r2SCAN+rVV10 run on Bi3SbTe6 in R-3m, interstitial Al, an ordered alloy finished: distance from the Al atom to its nearest neighbour, Te (charge +3) = 2.57 Å, distance from the Al atom to its nearest neighbour, Te (charge +1) = 2.65 Å